{"formula": "hemusite (Cu6SnMoS8)", "case": "applied [110]–[001] shear of +1.8%", "xc": "LDA", "remark": "doubtful: the differences between the cells may be largely numerical noise or rounding", "conduction-band effective mass [m_e]": 0.19}